Calculated properties

## Ru substituting for Al at the Σ3 (111)[1-10] symmetric tilt grain boundary in CsCl-type NiAl, GB solute coverage = 1.76 atoms nm⁻²
RPBE results
remark: not checked against measurements
segregation energy from the same sort of site in bulk NiAl (negative if bound) (most stable site): -0.47 eV